Computed values

Ba4SrSn3O12 (Im-3m, cubic) by DFT (r2SCAN) -> K0 116 GPa
Ta2Mo (P4/mmm) by DFT (r2SCAN) -> interband part of Im ε(ω) at a photon energy of 3 eV 19, interband part of Im ε(ω) at a photon energy of 5 eV 17
KGaCr2O8 (P-3) by r2SCAN shifted to the HSE06 gap -> zero-frequency electronic refractive index 2.03, optical permittivity ε_opt 4.12, index of refraction at 589 nm 2.12, birefringence Δn at long wavelengths 0.034, optical birefringence at 589 nm 0.038, Abbe number Vd 16
Au4SiP8 (I4_1/a, tetragonal) by DFT (r2SCAN) -> electron DOS mass mde 0.52 m0, NC (300 K) 9.5e+18 cm⁻³, CB1–CB2 separation 0.33 eV, effective hole mass 0.81 m0, effective hole mass for density of states calculations 3.3 m0, NV (300 K) 1.5e+20 cm⁻³
NaGe (P21/c) by DFT (r2SCAN) -> E_form -0.21 eV atom⁻¹
Na2CaPuCl8 (P2/m, monoclinic) by r2SCAN+U -> electric field gradient Vzz at Na 0.74 ×10²¹ V/m², EFG asymmetry parameter η at the Na site 0.07, magnitude of e²qQ/h at the Na site 1.86 MHz, position of the highest-frequency peak in the sodium NQR spectrum 0.930 MHz, electric field gradient Vzz at Ca -4.57 ×10²¹ V/m², EFG asymmetry parameter η at the Ca site 0.42
Tl2S5 (thallium pentasulfide) (P2_12_12_1, orthorhombic) by r2SCAN+rVV10 -> stiffness matrix element C11 32.7 GPa, stiffness matrix element C12 10.1 GPa, stiffness matrix element C13 13.3 GPa, stiffness matrix element C22 33.3 GPa, stiffness matrix element C23 15.6 GPa, stiffness matrix element C33 34.3 GPa
Tl2PaNpO6 (I4/mmm) by DFT (r2SCAN) -> electron DOS mass mde 9.9 m0, NC (300 K) 7.8e+20 cm⁻³, energy offset of the next same-spin conduction band 0.03 eV, exchange splitting between the conduction band minima of the two spin channels 0.41 eV, effective hole mass 5.7 m0, effective hole mass for density of states calculations 5.2 m0